Calculated properties

a mean-field microkinetic model on RPBE//rev-vdW-DF2 (worse than guessing on published processes) run on thermal ALD of ScSi with consecutive ScBr3, SiHCl3 and H2 exposures on Sc/Si-terminated ScSi(010), axis setting c < a < b, doses: 10 Pa for 2 s then 100 Pa for 10 s then 100 Pa for 10 s, with 5 s purges (remark: this model missed its lab check; depends on steps whose barriers are unknown; the model has no silicide that is richer in Si; some by-products' volatility is assumed; saturation is unsure, as dense layers rebuild the surface; no growth of ScSi; that may be false, as this functional puts deposition too far uphill) finished: net Sc GPC at 100 °C = 0.00 atoms/nm², net Sc GPC at 200 °C = 0.00 atoms/nm², net Sc GPC at 300 °C = 0.017 atoms/nm²